Calculated properties

When scheelite-type barium molybdate(VI) (+0.75% biaxial strain in the (001) plane) is calculated with PBEsol, the ε(0) is 10.2. Experimentally, unstrained BaMoO4 (I41/a) has a static permittivity of 9.3 (ceramic, microwave frequency). We ran PBEsol on LiCaCoH6 [#216] (+2% biaxial strain in the (110) plane, other dimensions held) and found that its ε(0) is 12.4. When BaYCuSe3 [#63] is calculated with r2SCAN, the ε(0) is 14.8. We ran PBEsol on InY2AlN4 [#82] and found that its ε(0) is 11.9.